Calculated properties

tetragonal CaAu$_6$Si$_2$ (space group P4/mmm) by Meep, on r²SCAN → wire-grid polarizer extinction ratio at 193 nm 15.5 dB, optical transmission through the wire-grid polarizer (WGP) at 193 nm 26 %